alpha-Al<sub>2</sub>O<sub>3</sub>, V<sub>Al</sub>–Y<sub>Al</sub> center, charge 0, spin 1/2, about C1 symmetry, nucleus: Al with 6 O at 1.86 to 1.97 Å, part of the defect, 3.64 Å from the atom with the most spin by hybrid DFT (HSE06) (remark: a lower, rearranged state exists; the isotropic part lacks core polarization) → smallest-magnitude principal component of A(²⁷Al) 0.30 MHz, ²⁷Al principal hyperfine constant A<sub>ii</sub> (middle in magnitude) -0.85 MHz, ²⁷Al principal hyperfine constant A<sub>ii</sub> (largest in magnitude) -0.87 MHz
wurtzite AlN in P63mc, Ga on Al's site next to Zn on Al's site, charge 0, spin 1/2, about Cs symmetry, nucleus: Al with 4 N at 1.89 to 1.90 Å, 2.89 Å from the atom with the most spin by hybrid DFT (HSE06) (remark: the isotropic part lacks core polarization) → smallest-magnitude principal component of A(²⁷Al) 5.95 MHz, ²⁷Al principal hyperfine constant A<sub>ii</sub> (middle in magnitude) 5.96 MHz, ²⁷Al principal hyperfine constant A<sub>ii</sub> (largest in magnitude) 7.12 MHz